Calculated properties

crystal & symmetry & case & theory & ⟨Γ/ω⟩ (phonon BTE, r2SCAN, 300 K) [%] & relative coherence contribution to the lattice thermal conductivity at 300 K (BTE, r2SCAN) [%] \\
\hline
Cs2TlCuVTe4 & P212121 & temperature: 300 & Boltzmann equation in r²SCAN & 4.92 & 35.66 \\
Nd7Mn9O28 & Pm & temperature: 300 & Boltzmann equation in r²SCAN & 2.00 & 16.04 \\